{"formula": "4H-SiC", "case": "Cu_C defect, 4H crystal with 1E20 cm-3 defects of charge +3, Cu sitting off the k-type C lattice site, carrier-phonon scattering omitted", "xc": "HSE06 (partly with r2SCAN force constants) + T-matrix and Boltzmann transport", "remark": "the same calculation in r2SCAN missed its lab check on dopants that give free carriers; the defect's scattering is probably a little low; from a small supercell, whose images affect the defect strongly", "mean phonon-defect scattering rate τ⁻¹ at 2 THz from the force-constant perturbation VK alone [ns⁻¹]": 0.60, "mean phonon-defect scattering rate τ⁻¹ at 3 THz from the force-constant perturbation VK alone [ns⁻¹]": 4.4, "mean phonon-defect scattering rate τ⁻¹ at 4 THz from the force-constant perturbation VK alone [ns⁻¹]": 55, "mean phonon-defect scattering rate τ⁻¹ at 6 THz from the force-constant perturbation VK alone [ns⁻¹]": 120, "mean phonon-defect scattering rate τ⁻¹ at 8 THz from the force-constant perturbation VK alone [ns⁻¹]": 140, "mean phonon-defect scattering rate τ⁻¹ at 12 THz from the force-constant perturbation VK alone [ns⁻¹]": 180}